When Zr substituting for Ta in VTaO4 (I41md) (1 in 6) is calculated with HSE06, the calculated max. energy gap near EF is 1.200 eV, the calculated energy of the lowest unoccupied state relative to the highest occupied state is 1.200 eV, the total spin moment per cell is 11 μ_B and the max. atomic spin moment ms is 1.863 μ_B.
We ran r²SCAN on SrRuNiSi2(100) surface (No. 119) (8.0 Å thick film) and found that its DOS within ~0.2 eV of EF is 0.348 states/eV per atom.
We ran HSE06 on SrRh2As2(101) surface (No. 139) (15.2 Å thick film) and found that its calculated Eg is 0.00 eV.
We ran PET-OMat-S (machine-learned potential) on a neutral Zr vacancy (13-fold site) in Zr6IrSb2 (No. 157) (relative to the pure elements, supercell of 27 atoms) and found that its defect formation energy is 2.47 eV.